Computed values

HfOs2 (P63/mmc), (10-10) surface, 4.5 Å film by DFT (r2SCAN) (remark: doubtful: it includes the strain energy of another functional's geometry) → surface formation energy 2.95 J m⁻²
GaAlN2 (P3m1), neutral Al-on-Ga antisite, under -2% of biaxial strain in the (0001) plane, 36-atom cell by DFT-PBEsol → mean outward NN displacement Δr around the defect -0.046 Å, largest host-atom relaxation distance 0.054 Å
ordered SnSe₀.₅Te₀.₅ (No. 166), (112̄0) slab, 8.7 Å film by DFT-PBEsol → CBM depth below vacuum 4.03 eV
HgZnS2 (P63mc), (10-10) surface, 10.2 Å film by DFT (r2SCAN) → mean nearest-neighbour distance 2.342 Å, distance between the top and bottom atomic planes of the slab 10.03 Å, minimum nearest-neighbour distance 2.187 Å
TlGaSSe (P-6m2), As substituting for S, 1 in 8 by HSE03 → maximum spin magnetic moment on a single atom 0.183 μB
ordered In₀.₅Ga₀.₅S₀.₅Se₀.₅ (No. 160), two-dimensional structure, 3 layers by PBE0@PBE → theoretical min. direct gap 2.292 eV
TiThB₄ (No. 65), V_Th× center, 24-atom cell by DFT (r2SCAN) → mean outward NN displacement Δr around the defect 0.007 Å, largest host-atom relaxation distance 0.166 Å
AgNaH₂F₄ (No. 12), (010) slab, 5.3 Å film by HSEsol → E_vac − E_VBM 7.17 eV
ordered In₀.₅Ga₀.₅Se₀.₇₅Te₀.₂₅ (No. 156), Bi_Te center, 1 in 4 by DFT (LDA) (remark: doubtful) → total spin moment per cell 0.333 μB, maximum spin magnetic moment on a single atom 0.059 μB
CdZn₂S₃ (No. 36) by DFT-PBE → volume per atom 22.0 Å^3/atom
NbCrC₂, (112̄0)-oriented film, about 7 Å thick (on the ordered crystal's own axes) by DFT-PBE (remark: doubtful) → electronic DOS in a window of about ±0.2 eV centered on the Fermi energy 0.845 states/eV per atom
WSSe (No. 160), two-dimensional structure, 4 layers by optB86b-vdW (remark: doubtful) → vacuum work function 3.47 eV